Simulation summary

According to r2SCAN, the Al-B pair (Al on Ru's site and interstitial B) in Ru in P63/mmc (96-site supercell, 3.31 Å apart, sharing 3 host neighbours, B beside 6 Ru) has a shortest B-Ru distance of 2.01 Å.